DFT results

Within PW6B95-D3(BJ)//ωB97X-D3(BJ), the gas-phase oxidative addition Rh(C2H4)(acac) + CH3CH2I → Rh(C2H4)(C2H5)(acac)I (acac: acetylacetonate) (remark: the same calculation in ωB97M-V missed its lab check on activation energies; backside and radical paths weren't searched) is found to have an activation enthalpy at 298 K (from separated reactants, singlet path) of -31.3 kJ/mol. Within r2SCAN, substitutional molybdenum (MoAl) in Al [Fm-3m] (108-atom host supercell) is found to have a Bader charge of Mo of -1.97 e, a shortest Mo-Al distance of 2.78 Å, a displacement of Mo off the lattice site of 0.00 Å, a coordination number of Mo of 12, a relaxation volume of -3.6 Å³ and an isotropic value of the elastic dipole tensor of -2.1 eV. An O atom (bonded to 4 In and 1 Ga at 2.15 to 2.51 Å) in amorphous In-Ga-O with In:Ga = 3:1 (pristine, quenched model 4) was studied in HSE06 on r²SCAN geometries (remark: such values missed their lab check; a learned potential made the glass), where its quadrupole coupling C_Q of ¹⁷O equals 2.20 MHz. A carbon–cobalt defect pair (C_Si–Co_i) in Si (charge 0, spin 1/2, about C2v symmetry, nucleus: Si with 4 Si at 2.35 to 2.36 Å, 4.56 Å from the atom with the most spin, mean of 4 alike) was studied in r²SCAN on HSE06 geometries (remark: the isotropic part lacks core polarization), where its isotropic ²⁹Si hyperfine coupling a equals -13.8 MHz and its axial ²⁹Si hyperfine coupling b (A∥ = a + 2b) equals -1.74 MHz. Within ωB97X-D3(BJ), the Mo(C2H5)Cl4···Zn(C2H5)Cl product complex formed by gas-phase ligand exchange between MoCl5 and Zn(C2H5)2 (spin doublet) is found to have a Cl-Zn Mayer bond order (shorter additional bond between the two reactants) of 0.41, a Cl-Zn distance (longer additional bond between the two reactants) of 2.56 Å, a Cl-Zn Mayer bond order (longer additional bond between the two reactants) of 0.24, a total Hirshfeld charge on the first reactant's atoms of -0.28 e and a net spin population on the first reactant's atoms of 1.00. Within r²SCAN-D4//ωB97X-D3(BJ), the gas-phase ion-pair formation e⁻ + Ni(EtCp) → Ni⁺ + EtCp⁻ + e⁻ (remark: not checked against measurements) is found to have a thermochemical threshold energy at 0 K of 9.35 eV. Al in place of Hf paired with a vacancy of O at the 180° domain wall on (010) in polar orthorhombic (Pca21) HfO2 (with the tetragonal pattern kept and the polar layers in register, charge +1, defect at (0, 0, 0) and (-0.25, -0.25, 0.25) of the non-polar parent's cell, 3-fold O site, one defect per 53 Å² of wall) was studied in PBEsol on r²SCAN+rVV10 geometries (remark: not checked against measurements; uncorrected for its images' field, which can attract the wall), where its size of its energy difference between the two domains equals 0.035 eV. An O atom (bonded to 2 In and 1 Ga at 1.82 to 2.19 Å) in InGaZnO4 in the amorphous state (pristine, quenched model 8) was studied in HSE06 on r²SCAN geometries (remark: such values missed their lab check; a learned potential made the glass), where its quadrupole coupling C_Q of ¹⁷O equals 5.12 MHz. atomic carbon on W(110) (C at its most stable site, 1.8 atoms/nm²) was studied in RPBE on rescaled rev-vdW-DF2 geometries (remark: the same calculation in rev-vdW-DF2 missed its lab check on pure metals), where its adsorption energy (C taken from gaseous CH4 minus 2 H2, negative if exothermic) equals 1.15 eV. SiH3_ad on the CoSi(100) facet terminated by both Co and Si in the presence of 20.5 preadsorbed cobalt atoms per nm² (cell cross-section 1.17 nm^2) was studied in optB88-vdW//rev-vdW-DF2 (remark: the same calculation in rev-vdW-DF2 missed its lab check on clean surfaces; an adsorbed state may be short-lived), where its formation energy (against SiH4(g) and H2(g)) equals -1.95 eV and its change in adsorption energy from the clean surface (positive if weaker) equals -0.92 eV. Within HISS, a silicon–vacancy defect pair (SiN–VN) in beta-Si3N4 [P63/m] (on N bonded to 3 Si at 1.73 Å on average and N bonded to 3 Si at 1.74 Å on average, magnetization 1 μB per cell at charge +1 and 0 μB per cell at charge 0, not the lowest-energy form at charge 0) (remark: such values missed their lab check) is found to have a vertical emission energy if radiative (electron capture at charge +1) of 3.04 eV, a vertical photoionization energy (electron release from charge 0) of 5.08 eV, a vertical emission energy if radiative (hole capture at charge 0) of 1.55 eV and a vertical photoionization energy (hole release from charge +1) of 3.59 eV. A Ga atom (neighbours O at 1.86, 1.86, 1.96, 2.01 and 2.02 Å; nearest metal Ga at 2.81 Å; 2.97 Å from the defect) at interstitial H (charge +1; as a hydroxyl; nearest metals Ga at 2.4 Å, Ga at 2.5 Å, In at 2.7 Å, Ga at 2.8 Å and Ga at 3.0 Å) in amorphous In-Ga-O with In:Ga = 1:5 was studied in LAK on r²SCAN geometries (remark: such values missed their lab check; a learned potential made the glass), where its quadrupole coupling C_Q of ⁷¹Ga equals -16.3 MHz and its field-gradient asymmetry η equals 0.89.